[r²SCAN ΔSCF] rutile TiO2 in P42/mnm, tetragonal, Re replacing Ti, charge +3, atom: Ti with 6 O at 1.88 to 2.10 Å, 3.7 Å from the defect (remark: such values missed their lab check, which had only other elements): Ti 2p core-level binding energy shift from the defect-free crystal = -0.07 eV, Ti 2p initial-state CLS vs. defect-free bulk = -0.11 eV, final-state term of the Ti 2p CLS (referenced to the defect-free bulk) = 0.04 eV
[r²SCAN ΔSCF] Ti3AlC(001)/amorphous HfO2/Ti3AlC(001), Ti atom (bonded to 1 H at 1.96 Å, 2 C at 2.07 Å and 2 Al at 2.86 to 2.99 Å; bonded to the added H; 2.2 Å into the electrode from the electrode's other outer plane) at interstitial H (4.0 Å into the electrode from the electrode's outer plane) in a stack (remark: atoms' shifts narrowly missed their lab check; one small model of the interface; the stack's own moments are left out): Ti 2p CLS vs. the same atom with the defect absent = -0.04 eV
[PBEsol ΔSCF on r²SCAN geometries] amorphous ZrO2 between TiN(001) electrodes with 5.2 more O per nm², Ti atom (bonded to 5 N at 1.92 to 2.14 Å; 2.2 Å from the defect's centre; 0.3 Å into the electrode from the electrode's outer plane) at an O vacancy (1.9 Å into the amorphous ZrO2 from the electrode's outer plane) in a stack (remark: atoms' shifts narrowly missed their lab check; one small model of the interface; a lower structure may be missing): Ti 2p CLS vs. the same atom with the defect absent = -0.62 eV, initial-state component of the Ti 2p CLS vs. the same atom in the defect-free cell = -0.51 eV, final-state component of the Ti 2p CLS vs. the same atom in the defect-free cell = -0.11 eV
[PBEsol ΔSCF on r²SCAN geometries] TiN(001)/amorphous HfO2/TiN(001), Ti atom (bonded to 1 H at 1.76 Å and 5 N at 2.03 to 2.15 Å; bonded to the added H; in the electrode's outer plane) at interstitial H (1.6 Å into the amorphous HfO2 from the electrode's outer plane) in a stack (remark: atoms' shifts narrowly missed their lab check; one small model of the interface; the stack has a lower, rebuilt form; includes a wider rearrangement of the stack; atoms move off their sites): Ti 2p CLS vs. the same atom with the defect absent = -0.29 eV, initial-state component of the Ti 2p CLS vs. the same atom in the defect-free cell = -0.42 eV, final-state component of the Ti 2p CLS vs. the same atom in the defect-free cell = 0.13 eV
[HSE06 ΔSCF on r²SCAN geometries] monoclinic HfO2 in P21/c, monoclinic, Sn-Ti pair (Sn_Hf–Ti_Hf), charge 0, atom: Ti with 7 O at 1.90 to 2.31 Å, part of the defect (remark: such values missed their lab check, which had only other elements): Ti 2p XPS chemical shift vs. Ti on the Hf site (q = 0) = -0.04 eV
[HSE06 ΔSCF on r²SCAN geometries] bixbyite In2O3, Ti-Zn pair (Ti_In–Zn_In), charge 0, on the In site with 6 O at 2.18 Å and the In site with 6 O at 2.13 to 2.23 Å, atom: Ti with 6 O at 1.86 to 2.14 Å, part of the defect (remark: such values missed their lab check, which had only other elements): Ti 2p XPS chemical shift vs. Ti on the In site (q = +1) = -0.42 eV
[r²SCAN ΔSCF] wurtzite AlN in P63mc, Ge on Al's site next to Ti on Al's site, charge -2, atom: Ti with 4 N at 1.89 to 2.33 Å and 1 Ge at 2.40 Å, part of the defect (remark: such values missed their lab check, which had only other elements): Ti 2p XPS chemical shift vs. Ti on the Al site (q = +1) = -4.56 eV, initial-state Ti 2p binding-energy shift with respect to the Ti_Al defect with charge +1 = -3.95 eV, final-state contribution to the Ti 2p core-level shift relative to Ti on the Al site in charge state +1 = -0.61 eV
[PBEsol ΔSCF on r²SCAN geometries] monoclinic ZrO2 in P21/c, monoclinic, N-Ti pair (N_O–Ti_Zr), charge +3, on the O site with 3 Zr at 2.05 to 2.16 Å, atom: Ti with 6 O at 1.91 to 2.54 Å and 1 N at 1.99 Å, part of the defect (remark: such values missed their lab check, which had only other elements): Ti 2p XPS chemical shift vs. Ti on the Zr site (q = 0) = 0.03 eV